{"compound": "α-silver gallate", "space_group": "R-3m, rhombohedral", "system": "Si incorporated on the Ga sublattice (SiGa)", "method": "HSE06", "remark": "further charges may be stable", "(1+/0) thermodynamic transition level above the valence band edge [eV]": 1.98, "(1+/0) thermodynamic transition level below the conduction band edge [eV]": 0.04}
{"compound": "K6CoSe4", "space_group": "P6_3mc, hexagonal", "system": "(10-10) surface, K termination above 2 K", "method": "r²SCAN+rVV10", "specific surface energy [J/m2]": 0.34}
{"compound": "Sr3P6O6N8", "space_group": "P-3, trigonal", "system": "self-trapped hole polaron", "method": "r2SCAN", "EST [eV]": 0.29, "energy level above the valence band maximum [eV]": 1.45, "distortion energy E_dist [eV]": 1.16}
{"compound": "silver subfluoride (Ag2F)", "system": "(10-10) surface, Ag termination above F", "method": "r2SCAN", "out-of-plane displacement of outer silver atoms (positive away from the slab centre) [Å]": -0.43}
{"compound": "monoclinic gallia", "system": "vacancy-S pair (VGa–SO)", "method": "HSE06", "remark": "S_O–v_Ga(+3) can rearrange into a lower defect; S_O–v_Ga can rearrange into a lower defect; the host may rearrange around v_Ga(-2); v_Ga can rearrange into a lower defect", "complex binding energy (EF at midgap, energy cost of separating the pair) [eV]": 4.67}
{"compound": "Fe5O7", "space_group": "C2/m", "system": "(10-1) surface, ending in FeO over O and, on the other side, ending in FeO over FeO and O", "method": "r2SCAN", "averaged surface energy E_surf [J/m2]": 1.31, "mean tensile surface stress averaged over in-plane directions [N/m]": -0.7}
{"compound": "InGeTe3", "space_group": "P-31m, trigonal", "system": "(10-11) surface, Te termination above In", "method": "r²SCAN+rVV10", "isotropic surface stress f (tensile positive) [N/m]": 0.3}
{"compound": "Ag2CdSnTe3S", "space_group": "Cm", "system": "(010) surface, ending in CdSnTeS over Ag, from the bulk band edges", "method": "HSE06", "electron affinity (EA) [eV]": 4.68}
{"compound": "hafnium zirconate", "space_group": "Pc, monoclinic", "system": "vacancy-Ta pair (VO–TaHf), modeled as an ordered alloy", "method": "r2SCAN", "remark": "some electrons of Ta_Hf–v_O(-5) may be the host's own; Ta_Hf–v_O(-5) may not be converged; some electrons of Ta_Hf(-3) may be the host's own", "complex binding energy ((Ta_Hf–V_O)^5- formed from Ta_Hf^3- + V_O^2-, energy cost of separating the pair) [eV]": 0.58}
{"compound": "Ag3PSe4", "space_group": "Pmn2_1, orthorhombic", "system": "(010) surface, 2 Se termination above 2 Ag, from the bulk band edges", "method": "r2SCAN", "valence band maximum below the vacuum level [eV]": 5.39}
{"compound": "diamond (carbon)", "system": "C-C pair (C_i–C_i)", "method": "HSE06", "complex binding energy (EF at the VBM, energy cost of separating the pair) [eV]": 5.13, "complex binding energy (EF at midgap, energy cost of separating the pair) [eV]": 7.01, "complex binding energy (EF at the CBM, energy cost of separating the pair) [eV]": 5.31, "complex binding energy (neutral defects, energy cost of separating the pair) [eV]": 7.01}
{"compound": "Ir4Si5", "space_group": "P21/m", "system": "neutral Si vacancy, site 2e at 0.49 0.25 0.92, Si-rich", "method": "r2SCAN", "formation enthalpy [eV]": 1.93}
{"compound": "SrPdGe2Si", "space_group": "I4mm, tetragonal", "system": "(100) surface, SrPdGe2Si termination above SrPdGe2Si", "method": "r2SCAN", "isotropic surface stress f (tensile positive) [N/m]": 1.2}
{"compound": "Ti2GeSi", "space_group": "Amm2, orthorhombic", "system": "(001) surface, Si termination above Ti", "method": "r2SCAN", "vacuum work function [eV]": 4.57}
{"compound": "In2SiF6", "space_group": "Fmmm", "system": "(001) surface, ending in In over 2 F, from the bulk band edges", "method": "r²SCAN+rVV10", "electron affinity (EA) [eV]": 2.86}
{"compound": "Ag3NbSe2S2", "space_group": "Cmm2, orthorhombic", "system": "antisite Ag on the Nb sublattice (AgNb)", "method": "r²SCAN+rVV10 with HSE06 band edges", "remark": "further charges may be stable", "unpaired-electron count n_unp at a net charge of -1": 1, "unpaired-electron count n_unp at a net charge of -2": 2, "unpaired-electron count n_unp at a net charge of -3": 1}